Computed values

Calculations on a single W adatom on one layer of pseudomorphic Ir on Cu(111) with PBEsol (remark: the same calculation in r2SCAN+rVV10 missed its lab check on metal adatoms; the adatom is metastable, as it's lower once it enters or rearranges the surface; the adatom is partly embedded, or the surface buckles under it; the added element's arrangement is assumed) yield an adatom binding energy relative to the free atom (negative = bound) of -7.131 eV.
Calculations on an O dangling bond (backed by one Si) with added H near the interface of amorphous SiO2 on monolayer MoS2 (0.8 Å into the amorphous SiO2 from interface 2) with HSE06+D3(BJ) (remark: one site in one model; a lower structure may be missing; this method missed its lab check) yield a ΔE_pass vs. H2 molecules, Fermi level at the monolayer MoS2 midgap (exothermic < 0) of -2.61 eV.
Calculations on an O atom (bonded to 1 In, 1 Ga and 1 Zn; 3.95 Å from the defect) at an O vacancy (charge +2; the missing O was bonded to 1 In, 1 Ga and 1 Zn; nearest metals Zn at 1.9 Å, In at 2.2 Å, Zn at 2.5 Å, Ga at 3.1 Å and Zn at 3.4 Å) in a-InGaZnO4 (cooling rate 270 K/ps) with LAK on r2SCAN geometries (remark: such values missed their lab check; a learned potential made the glass; includes a lasting rearrangement of the glass) yield a nuclear quadrupole coupling constant C_Q of ¹⁷O of 4.71 MHz.
With PBE0-D3(BJ)//ωB97X-D3(BJ), we obtain for the product complex of the gas-phase protolysis V(N(CH3)2)4 + CH3OH → V(N(CH3)2)3(CH3O) + HN(CH3)2 (doublet) (remark: not checked against measurements) a 298 K enthalpy referenced to the isolated reactants of -48.8 kJ/mol.
With r2SCAN molecular dynamics, we obtain for the recoil ejection of AlF3 from the surface of fluorinated α-Al2O3(1-102) (8.2 terminal + 8.2 bridging F nm⁻²) (AlF3 (bridging ligands included) given a 9.952 eV kick normal to and out of the surface, 3 Al-O and 4 F-Al bonds to the surface, Al lying 1.57 Å below the top atom, 1.22 nm² lateral cell, 0 K, one MD run) (remark: may be off, as the trajectory didn't conserve energy well) a net spin moment inside the atomic spheres of the AlF3 at 12.6 fs of 0.00 Bohr magnetons, a net spin moment inside the atomic spheres of the AlF3 at 24.73 fs of 0.00 Bohr magnetons, a net spin moment inside the atomic spheres of the AlF3 at 42.53 fs of 0.00 Bohr magnetons, a net spin moment inside the atomic spheres of the AlF3 at 62.77 fs of 0.00 Bohr magnetons, a net spin moment inside the atomic spheres of the AlF3 at 89.35 fs of 0.00 Bohr magnetons and a net spin moment inside the atomic spheres of the AlF3 at 121.43 fs of 0.00 Bohr magnetons.
With RPBE, we obtain for Pb_1 on Nb(110) (remark: the same calculation in r2SCAN+rVV10 missed its lab check on metal adatoms) an adatom binding energy relative to the free atom (negative = bound) of -3.193 eV.
With HSE06 on r2SCAN geometries, we obtain for an In atom (bonded to 4 O; 2.91 Å from the defect) at interstitial H (charge -1; as H on metal; nearest metals Ga at 1.8 Å, Zn at 1.8 Å, Zn at 2.8 Å, In at 2.9 Å and Ga at 3.1 Å) in amorphous InGaZnO_x (In/Ga/Zn molar ratio 1/3/2) (remark: such values missed their lab check, which had only other elements; a learned potential made the glass; usually not the lowest form at this charge) a ¹¹⁵In NMR quadrupolar coupling parameter C_Q of -228 MHz.
Calculations on an ordered monolayer of the amine C18H39N (R-NH2 → RNH2*, R = octadecyl) on bare Ru(0001) with r2SCAN+rVV10 on rev-vdW-DF2 geometries (remark: this kind of calculation missed its lab check) yield an energetically most favorable coverage on a per-molecule basis (out of 3.97, 4.54 and 5.29) of 3.97 molecules/nm².